DFT results

compound	symmetry	case	theory	result
GaAl2BSb4	No. 156	-	r2SCAN meta-GGA	density of states N(E) averaged over approximately E_F ± 0.2 eV 0.033 states/eV per atom
SnSi3	P3m1	on the lattice of GeSi3	r2SCAN meta-GGA	density of states N(E) averaged over approximately E_F ± 0.2 eV 0.083 states/eV per atom; G_Hill 48.21 GPa; Hill-averaged Young's modulus 128.3 GPa; elastic stiffness c11 193.6 GPa; elastic stiffness c12 102.2 GPa; elastic stiffness c13 72.95 GPa
titanium monosilicide	No. 225	-	DFT (PBE)	density of states N(E) averaged over approximately E_F ± 0.2 eV 0.302 states/eV per atom; mean magnitude of the group velocity on the Fermi surface 3.425 10⁵ m/s
InSn3	No. 225	-	DFT-LDA	density of states N(E) averaged over approximately E_F ± 0.2 eV 0.559 states/eV per atom
Ti2AlGaO6	R3	+3% biaxial strain in the (0001) plane	vdW-DF-cx	density of states N(E) averaged over approximately E_F ± 0.2 eV 0.464 states/eV per atom; spin polarisation near the Fermi level 98.94 %; maximum spin magnetic moment on a single atom 0.897 μ_B
MgPbBi2	No. 123	biaxial ε_∥ = +2.4%, (001) plane	optB86b-vdW	density of states N(E) averaged over approximately E_F ± 0.2 eV 0.486 states/eV per atom
MoSi2-type TaNi2	-	under an applied pressure of 5 GPa	DFT (PBE)	density of states N(E) averaged over approximately E_F ± 0.2 eV 0.432 states/eV per atom; mean magnitude of the group velocity on the Fermi surface 4.231 10⁵ m/s
La2FeO4	I4/mmm	-	DFT-LDA	density of states N(E) averaged over approximately E_F ± 0.2 eV 0.332 states/eV per atom; spin polarisation near the Fermi level -53.67 %; maximum spin magnetic moment on a single atom 2.391 μ_B